| compound | symmetry | functional | result |
|---|---|---|---|
| Ba4MnTa3O12 | Im-3m, no. 229 | r2SCAN+U | electrons per atom (filled shells, Ba 5p) 5.9; band centre from the Fermi level (filled shells, Ba 5p) -14.23 eV; electrons per atom (filled shells, Mn 3d) 5.2; band centre from the Fermi level (filled shells, Mn 3d) -4.16 eV; electrons per atom (filled shells, Ta 5d) 2.5; band centre from the Fermi level (filled shells, Ta 5d) -6.81 eV |
| Ag4Zn2In | P1, no. 1 | r2SCAN | electrons per atom (filled shells, In 5p) 3.0; band centre from the Fermi level (filled shells, In 5p) -3.37 eV |
| Hf4CoGa3 | Pmm2, no. 25 | r2SCAN | electrons per atom (filled shells, Ga 4p) 2.5; band centre from the Fermi level (filled shells, Ga 4p) -2.74 eV |
| BaYTe2 | R-3m | r2SCAN+rVV10 | electrons per atom (filled shells, Ba 5p) 6.0; band centre from the Fermi level (filled shells, Ba 5p) -14.77 eV; electrons per atom (filled shells, Y 4d) 2.1; electrons per atom (filled shells, Te 5s) 1.7; band centre from the Fermi level (filled shells, Te 5s) -12.25 eV; electrons per atom (filled shells, Te 5p) 4.9 |
| Mg2As2O7·2H2O | P21/c, no. 14 | r2SCAN | electrons per atom (filled shells, O 2p) 5.1; band centre from the valence band top (filled shells, O 2p) -2.30 eV |
| CeGdCu2O2Te2 | P4mm | r2SCAN | electrons per atom (filled shells, Te 5s) 1.7; band centre from the valence band top (filled shells, Te 5s) -12.32 eV; electrons per atom (filled shells, Te 5p) 4.8; band centre from the valence band top (filled shells, Te 5p) -3.85 eV |
| InSn4S5 | I4/m | r2SCAN | electrons per atom (filled shells, In 5s) 1.4; band centre from the Fermi level (filled shells, In 5s) -4.39 eV; electrons per atom (filled shells, In 5p) 1.3; electrons per atom (filled shells, Sn 5s) 1.9; band centre from the Fermi level (filled shells, Sn 5s) -6.21 eV; electrons per atom (filled shells, Sn 5p) 1.6 |
| NbNi2Te3 | P21/m | r2SCAN+rVV10 | electrons per atom (filled shells, Ni 3d) 8.9; band centre from the Fermi level (filled shells, Ni 3d) -1.91 eV; electrons per atom (filled shells, Nb 4d) 4.4; band centre from the Fermi level (filled shells, Nb 4d) -2.69 eV; electrons per atom (filled shells, Te 5s) 1.8; band centre from the Fermi level (filled shells, Te 5s) -11.61 eV |